DFT results

MoRu$_{2}$Al, (110) surface slab, around 8 angstroms thick, outermost ruthenium swapped out for platinum by MVS -> D(E) averaged from about 0.2 eV below to about 0.2 eV above E$_{F}$ 0.593 states/eV per atom
orthorhombic VPd$_{11}$ (Cmmm), (010) face, 17.4 Å slab by HSE06 hybrid DFT -> electron work function 4.96 eV
monoclinic Cd$_{5}$HgO$_{6}$ (C2/m) by r2SCAN meta-GGA (remark: doubtful) -> D(E) averaged from about 0.4 eV below to about 0.4 eV above E$_{F}$ 0.244 states/eV per atom
monoclinic Au$_{8}$Cu$_{4}$Bi (C2/m), Cd$_{Au}$ center (14-fold site), 1/16 substitution by DFT-LDA (remark: doubtful: it includes the strain energy of another functional's geometry) -> energy of substitution -0.37 eV
monoclinic Ba$_{4}$SnGeO$_{8}$ (Pm) by DFT (PBEsol) -> formation energy from the elements -2.43 eV per atom
tetragonal Np$_{2}$Pt$_{2}$In (P4/mbm), (100) face, 7.6 Å slab by HSE06 hybrid DFT (remark: not the ground state) -> electron work function 3.07 eV
SiP (R3m), sheet, 1 layer by HSE06+D3 -> CBM depth below vacuum 4.30 eV
hexagonal EuCdSn (P6$_{3}$mc), (10-10) face, 4.2 Å slab by DFT (PBEsol) -> specific surface energy 1.00 J m-2
triclinic BiNbO$_{4}$, Sr$_{Bi}$ center (6-fold site), 1/4 substitution by DFT (PBEsol) (remark: doubtful: the moment doesn't fit the electron count, so bands are partly filled on this k-mesh) -> net magnetic moment of the simulation cell (spin only) 0.556 Bohr magnetons, maximum site-projected spin moment 0.077 Bohr magnetons
MnAg3S4 (I-42m), (100) surface, 14.0 Å film by r2SCAN meta-GGA -> specific surface energy 0.44 J m-2
monoclinic Ge$_{7}$Si$_{7}$C$_{2}$ (Cm), neutral V$_{Ge}$ center (site 3 of 7), 32-atom supercell, referenced to the pure elements by SCAN+rVV10 (remark: doubtful: it includes the strain energy of another functional's geometry) -> E$_{form}$ 1.84 eV
AgGaSe2O8 (C2/m), neutral Ag-on-Ga antisite, 48-atom cell by r2SCAN meta-GGA -> net magnetic moment of the simulation cell (spin only) 2 Bohr magnetons, maximum site-projected spin moment 0.624 Bohr magnetons